Computed values

| Crystal | Functional | Interfacial work of separation [J/m2] | min(W_sep, 2γ_metal) [J/m2] | Angle of contact [°] | Interface distance d_int [Å] |
|---|---|---|---|---|---|
| Mo-terminated CuAl2-type Mo2B (001)/Fe (110) interface | r²SCAN+rVV10 | 5.18 | 5.18 | 35 | 2.17 |